Calculated properties

Sc(Me-amd)3 adsorbed on Al/Sc-terminated Al3Sc(111) (Me-amd: N,N'-dimethylacetamidinate) was studied in rev-vdW-DF2, where its maximum Sc–C bond distance in the adsorbate equals 2.65 angstrom and its longest carbon-carbon bond length in the adsorbate equals 1.51 angstrom.